{"formula": "Pb4CdS5 (100)", "sg": "Immm, no. 71", "case": "8.2 Å slab", "xc": "r²SCAN", "E_vac − E_CBM [eV]": 3.23}
{"formula": "calcium stannate", "sg": "R-3, no. 148", "case": "platinum-on-tin substitution, 1 out of 8", "xc": "r²SCAN", "substitution energy [eV]": 3.76}
{"formula": "MgMn2SnO6", "sg": "R3", "case": "S substituting for O (site 1 of 2), 1 in 24", "xc": "HSE06", "net μ_spin per cell [μ_B]": 32, "maximum local spin moment [μ_B]": 4.346}
{"formula": "Pu2Ni2In (100)", "sg": "P4/mbm, no. 127", "case": "14.2 Å slab", "xc": "GGA-PBEsol", "remark": "not the ground state", "DOS near E_F (about ±0.2 eV) [states/eV per atom]": 3.325, "degree of spin polarisation around E_F [%]": 83.84, "maximum local spin moment [μ_B]": 4.924}
{"formula": "TiMo3Se3Te5", "sg": "P1", "case": "S substituting for Se (next to 1 Mo and 2 Ti), 1 in 6", "xc": "rVV10", "remark": "doubtful: it relaxed to a cell whose proportions differ from the given one's by over 8%", "DOS near E_F (about ±0.4 eV) [states/eV per atom]": 0.500}
{"formula": "Ni5InTe", "sg": "P4/mmm", "case": "neutral In vacancy, 28-atom cell", "xc": "GGA-PBEsol", "DOS near E_F (about ±0.4 eV) [states/eV per atom]": 0.778}
{"formula": "CsRb2TcO4", "sg": "I-42m, no. 121", "xc": "vdW-DF2", "remark": "doubtful", "orientationally averaged effective hole mass (harmonic average) [mₑ]": 6.022}
{"formula": "La2ZnVO6", "sg": "R-3", "case": "(11-20) surface, 11.1 Å film", "xc": "HSE06", "surface energy γ [J/m²]": 0.92}
{"formula": "InGa4P2As3", "sg": "I-4m2, no. 119", "case": "neutral phosphorus-on-gallium antisite (next to 4 As), supercell of 50 atoms", "xc": "HSE06", "calculated widest DOS gap near the Fermi level E_F [eV]": 0.849, "calculated energy separation between the highest filled and lowest empty states [eV]": 0.591}
{"formula": "InAl4As3Sb2 (010)", "sg": "Cm, no. 8", "case": "8.4 Å slab", "xc": "HSE12", "calculated minimum direct energy gap [eV]": 2.050}
{"formula": "CaLaZnIn", "sg": "F-43m", "case": "(110) surface, 5.3 Å film", "xc": "HSE06", "remark": "doubtful: it includes the strain energy of another functional's geometry", "surface energy γ [J/m²]": 0.74}
{"formula": "BiSbSe3", "sg": "Pmn21, no. 31", "case": "nanosheet, 3L", "xc": "SG4", "remark": "doubtful", "ionisation energy [eV]": 4.85}
{"formula": "CrPd3Cu3", "sg": "P63/m", "case": "(0001) surface, 8.8 Å film", "xc": "r²SCAN", "remark": "not the ground state", "magnetic moment [Bohr magnetons per atom]": 0.61}
{"formula": "chromium dinitride", "sg": "P-6m2, no. 187", "case": "neutral chromium vacancy defect, supercell of 36 atoms", "xc": "GGA-PBEsol", "calculated energy separation between the highest filled and lowest empty states [eV]": 0.000}
{"formula": "LaPdP", "sg": "P63/mmc", "case": "Ba substituting for La, 1 in 8", "xc": "HSE12s", "remark": "doubtful", "DOS near E_F (about ±0.4 eV) [states/eV per atom]": 0.136}
{"formula": "Pb8S3Se3Te2", "sg": "Pm, no. 6", "case": "aluminum-on-lead substitution (site 1 of 8), 1 out of 16", "xc": "r²SCAN", "substitution energy [eV]": 0.48}
{"formula": "Hf5TeSe7", "sg": "Cm, no. 8", "xc": "GGA-PBEsol", "DOS near E_F (about ±0.4 eV) [states/eV per atom]": 0.387, "ΔE_mix vs. C2/m Hf5Te8 and C2/m Hf5Se8 [meV/atom]": 5.035}
{"formula": "Na2AgTlF6", "sg": "R3, no. 146", "xc": "SOGGA", "calculated energy separation between the highest filled and lowest empty states [eV]": 0.675}
{"formula": "In3NP2", "sg": "I-4m2, no. 119", "case": "tellurium-on-phosphorus substitution, 1 out of 10", "xc": "HSE06", "substitution energy [eV]": 0.66}
{"formula": "beta-gallium(III) oxide", "xc": "HSE12", "calculated widest DOS gap near the Fermi level E_F [eV]": 4.803, "calculated energy separation between the highest filled and lowest empty states [eV]": 4.803, "experimental value": "band gap = 4.9 eV (direct)"}
{"formula": "HfIrPtNi", "sg": "Pmmm", "case": "Au substituting for Pt, 1 in 8", "xc": "r²SCAN", "lattice parameter a [Å]": 3.828, "unit cell dimension b [Å]": 3.871, "cell length c [Å]": 4.010, "avg. dopant–NN distance (12 neighbors) [Å]": 2.781, "change in average atomic volume [%]": 0.316}
{"formula": "TiWMoAl (110)", "sg": "F-43m, no. 216", "case": "8.8 Å slab", "xc": "GGA-PBEsol", "work function [eV]": 4.61}
{"formula": "ZrSnSe4", "sg": "Cmc21, no. 36", "case": "nanosheet, 1 ML", "xc": "r2SCAN+D3(BJ)", "calculated energy band gap [eV]": 1.12}
{"formula": "MnAu3", "sg": "P63/mmc", "case": "(0001) surface, 7.0 Å film", "xc": "GGA-PBEsol", "remark": "not the ground state", "calculated energy band gap [eV]": 0.00}